Simulation summary

Formula & Space group & Functional & Result \\
\hline
NaLiPaTe3 & Cmcm & r2SCAN+rVV10 & Li NQCC (absolute value) 0.021 MHz; highest nuclear quadrupole resonance frequency of lithium 0.011 MHz \\
Mg$_3$CaSi$_4$O$_{12}$ & C2 & DFT-r2SCAN & Ca-site V$_{zz}$ 4.63 ×10²¹ V/m²; Ca-site field-gradient asymmetry parameter 0.89; Ca NQCC (absolute value) 4.57 MHz; highest nuclear quadrupole resonance frequency of calcium 0.896 MHz \\
Rh$_5$CoTa$_2$ & Pbam & DFT-r2SCAN & tantalum 5d occupation number per atom 3.8; band center ε_5d − E$_F$ of occupied Ta states -3.36 eV; cobalt 3d occupation number per atom 7.7; band center ε_3d − E$_F$ of occupied Co states -2.35 eV; rhodium 4d occupation number per atom 8.2; band center ε_4d − E$_F$ of occupied Rh states -3.07 eV \\
Ba2ZnIn3Ga4 & P-4m2 & DFT-r2SCAN & Zn NQCC (absolute value) 9.58 MHz; highest nuclear quadrupole resonance frequency of zinc 2.87 MHz \\
RhY$_2$As & Amm2 & DFT-r2SCAN & E$_f$ -1.24 eV atom⁻¹ \\
Sn$_6$Ir$_4$Ba & I-42m & DFT-r2SCAN & g(E$_F$) 0.21 per eV per atom \\
EuRhF6 & Fm-3m & DFT-HSE06 & calculated smallest valence-to-conduction band separation at the same k-point 2.34 eV \\
PtPd$_3$Sr$_2$Si$_4$ & P-4m2 & DFT-r2SCAN & average QTAIM atomic volume of Sr 17.2 Å3; average QTAIM atomic volume of Pd 21.2 Å3; average QTAIM atomic volume of Pt 23.9 Å3; average QTAIM atomic volume of Si 15.8 Å3 \\